Calculated properties

crystal, case, theory, remark, result
Si(001)-(2×1):H, "reaction SnCl2(g) + H* → SnHCl2* (insertion in a surface bond) at a surface Si atom, calculated in a cell of 2.36 square nanometers", HSE06-D3(BJ)//r2SCAN+rVV10 with a CCSD(T) cluster correction, not checked against measurements, activation barrier (from the adsorbed state) 1.60 eV; transition-state energy (relative to the separated reactants) 0.92 eV; reverse barrier 1.44 eV; overall barrier (largest rise from any state to a later one) 1.60 eV
monoclinic zirconium(IV) oxide, iridium incorporated on the zirconium sublattice, DD-RSH-CAM, the carriers may be the host's own; a charge may not be stable; a further charge may be stable, highest stable charge 3 e